{"compound": "polar orthorhombic (Pca21) Hf0.5Zr0.5O2 with Ca on 3.12% of the cation sites and compensating vacancies on 1.56% of the O sites", "system": "(111)-oriented film at 0% biaxial strain, single Zr16Hf15CaO63 special quasirandom structure", "method": "r2SCAN+rVV10", "effective CN of Ca": 5.9, "average bond length l_av of Ca [Å]": 2.298, "effective CN of Hf": 6.7, "average bond length l_av of Hf [Å]": 2.129, "effective CN of Zr": 6.6, "average bond length l_av of Zr [Å]": 2.143}